InLa$_{2}$CaC (P4/mmm, #123); r2SCAN; shortest Ca–C distance 2.56 Å; shortest La–C distance 2.60 Å; shortest La–In distance 3.65 Å
Fe6Pd12Zn (R-3); r2SCAN; shortest Fe–Pd distance 2.63 Å; shortest Pd–Zn distance 2.75 Å
Zr2BBi (P63/mmc); r2SCAN; shortest Zr–B distance 2.41 Å; shortest Zr–Bi distance 3.13 Å
InAg$_{2}$PdBa (Imm2, #44); r2SCAN; shortest Pd–In distance 2.72 Å; shortest Pd–Ag distance 2.74 Å; shortest Ba–Pd distance 3.46 Å
Cu$_{2}$MgSc (P6$_{3}$/mmc, #194); r2SCAN; Cu–Cu nearest-neighbor distance 2.50 Å; shortest Mg–Cu distance 2.64 Å; shortest Sc–Cu distance 2.68 Å
Ag$_{3}$Mg (P6$_{3}$/mmc, #194); r2SCAN; Ag–Ag nearest-neighbor distance 2.91 Å; shortest Mg–Ag distance 2.91 Å
Ni2SbAs3 (Pm); r2SCAN; shortest Ni–As distance 2.32 Å; shortest Ni–Sb distance 2.48 Å
AgN4Na3O12 (R32, #155); r2SCAN; shortest N–O distance 1.25 Å; shortest Na–O distance 2.33 Å; shortest Ag–O distance 2.51 Å
MgK$_{4}$Br$_{6}$ (R$\bar{3}$c, #167); r2SCAN+rVV10; shortest Mg–Br distance 2.70 Å; shortest K–Br distance 3.19 Å
Nb2CrPd9 (P4/mmm); r2SCAN; shortest Nb–Pd distance 2.68 Å; Pd–Pd nearest-neighbor distance 2.75 Å; shortest Cr–Pd distance 2.78 Å
ReHfNa$_{2}$O$_{6}$ (I4/m, #87); r2SCAN; shortest Re–O distance 1.90 Å; shortest Hf–O distance 2.06 Å; shortest Na–O distance 2.52 Å
InPt$_{2}$LaSi (P4/nmm, #129); r2SCAN; shortest Pt–Si distance 2.36 Å; shortest Pt–In distance 2.82 Å; shortest La–Pt distance 3.24 Å
Au$_{3}$Pd$_{4}$Zr$_{2}$ (C2/m, #12); r2SCAN; shortest Pd–Au distance 2.82 Å; shortest Zr–Pd distance 2.83 Å; Au–Au nearest-neighbor distance 2.84 Å
Sc2NbB6 (P6/mmm); r2SCAN; B–B nearest-neighbor distance 1.79 Å; shortest Nb–B distance 2.48 Å; shortest Sc–B distance 2.49 Å
CaCoGe2 (Cmcm); r2SCAN; shortest Co–Ge distance 2.42 Å; shortest Ca–Co distance 2.94 Å
Sr4Ag2Au5 (P2/m); r2SCAN; Ag–Ag nearest-neighbor distance 2.65 Å; shortest Ag–Au distance 2.72 Å; Au–Au nearest-neighbor distance 2.80 Å; shortest Sr–Au distance 3.12 Å
GaAu$_{4}$Sc$_{5}$ (P4/mmm, #123); r2SCAN; shortest Sc–Au distance 2.90 Å; shortest Sc–Ga distance 2.91 Å
PdSb3 (Im-3); r2SCAN+rVV10; shortest Pd–Sb distance 2.69 Å
CrHP$_{2}$O$_{7}$·7H$_{2}$O (P$\bar{1}$, #2); r2SCAN+U+rVV10; shortest H–O distance 0.98 Å; shortest P–O distance 1.50 Å; shortest Cr–O distance 1.96 Å
SnMn$_{2}$Cl$_{6}$ (P$\bar{3}$1m, #162); r2SCAN+U+rVV10; shortest Mn–Cl distance 2.53 Å; shortest Sn–Cl distance 2.84 Å
HfPd9Zn2 (P4/mmm); r2SCAN; shortest Pd–Zn distance 2.71 Å; Pd–Pd nearest-neighbor distance 2.74 Å; shortest Hf–Pd distance 2.78 Å
MgNdTlCl$_{6}$ (P$\bar{3}$1c, #163); r2SCAN+rVV10; shortest Mg–Cl distance 2.51 Å; shortest Nd–Cl distance 2.74 Å; shortest Tl–Cl distance 3.16 Å
SnY$_{4}$C$_{2}$S (P$\bar{6}$m2, #187); r2SCAN; shortest Y–C distance 2.50 Å; shortest Y–S distance 2.84 Å; shortest Y–Sn distance 3.35 Å
AsBr4Rb (Cmcm, #63); r2SCAN+rVV10; shortest As–Br distance 2.43 Å; shortest Rb–Br distance 3.66 Å
Sc$_{2}$O$_{2}$Se (I4/mmm, #139); r2SCAN; shortest Sc–O distance 2.07 Å; shortest Sc–Se distance 3.13 Å
AgFr$_{5}$Cl$_{4}$ (I4/mmm, #139); r2SCAN+rVV10; shortest Fr–Cl distance 3.51 Å; shortest Fr–Ag distance 3.57 Å
GaZn$_{2}$Mg$_{2}$ (Immm, #71); r2SCAN; Zn–Zn nearest-neighbor distance 2.41 Å; shortest Zn–Ga distance 2.49 Å; shortest Mg–Zn distance 2.87 Å
TcNiO$_{2}$ (C2/m, #12); r2SCAN+U; shortest Ni–O distance 1.93 Å; shortest Tc–O distance 2.00 Å
Pd$_{5}$MnS (P4/mmm, #123); r2SCAN; shortest Pd–S distance 2.45 Å; shortest Mn–Pd distance 2.78 Å; Pd–Pd nearest-neighbor distance 2.78 Å
perovskite europium manganite; r2SCAN+U; shortest Mn–O distance 1.96 Å; shortest Eu–O distance 2.38 Å
AlMgF$_{5}$ (P2$_{1}$2$_{1}$2$_{1}$, #19); r2SCAN; shortest Al–F distance 1.74 Å; shortest Mg–F distance 1.90 Å
PtPd$_{6}$Mo$_{2}$ (C2/m, #12); r2SCAN; Mo–Mo nearest-neighbor distance 2.60 Å; Pd–Pd nearest-neighbor distance 2.69 Å; shortest Mo–Pd distance 2.71 Å; shortest Pd–Pt distance 2.74 Å